Calculated properties

## Cd2OS in Cm, (010) surface, 5.8 Å film
r2SCAN results
γ_surf: 0.6 J/m^2

## Ba4AsP in P4/mmm
MS-PBEl results
calculated bandgap: 0.0 eV

## SiO2 in P21/c, B substitutional on Si (site 3 of 4), site fraction 1/16
HSE06 results
ΔE_sub: 5.0 eV

## SrNiSi in P213, (110) surface, 8.8 Å film
LDA results
remark: doubtful: it includes the strain energy of another functional's geometry
γ_surf: 1.3 J/m^2

## Ti3Rh2In3 in P-62m, neutral Ti antisite on the In site, 24 atoms per supercell
r2SCAN+SOC results
electronic DOS in a window of about ±0.4 eV centered on the Fermi energy: 0.750 states/eV per atom

## CaInVF6 in P312, neutral H in an interstitial position, 27 atoms per supercell
PBEsol results
total magnetization of the cell: 7 μ_B
maximum local spin moment: 1.869 μ_B

## Hg4SSe3 in Pmm2, neutral vacant Hg site (next to 1 S and 3 Se), 32 atoms per supercell, pure elements as reference
HSE06 results
remark: doubtful: it includes the strain energy of another functional's geometry
E_f: 2.8 eV

## IrCu8 (110) surface in I4/mmm, slab thickness = 10.8 Å
vdW-DF2 results
electronic DOS in a window of about ±0.2 eV centered on the Fermi energy: 0.427 states/eV per atom